First-principles data

Within PBE, the Pd-Ni compound Pd3Ni4 (R-3m) is found to have an average DOS within approximately ±0.4 eV of the Fermi level of 1.530 states/eV per atom, a spin polarization near E_F of -52.99 % and a maximum atom-resolved spin moment of 0.795 μB.
Within PBE, a (110)-oriented surface of ordered Hf0.5Ti0.5Si2 (F222) (8.5 Å thick) is found to have a surface formation energy of 2.10 J/m2.
Within r2SCAN, substitutional Co on the Pt site (Co_{Pt}) in PtNiSi2 (platinum nickel silicide) (P4mm) (1-in-8 replacement) is found to have a unit cell dimension a of 3.264 Å, a cell parameter along the c axis of 4.812 Å, an average distance from the dopant site to its 6 nearest neighbors of 2.349 Å and an atomic volume change ΔΩ/Ω_0 of -1.922 %.
Within SevenNet-0 (machine-learned potential), the neutral Hf vacancy (V_{Hf}) in cubic perovskite strontium hafnate (40 atoms per supercell, pure elements as reference) is found to have an E_form of 16.55 eV.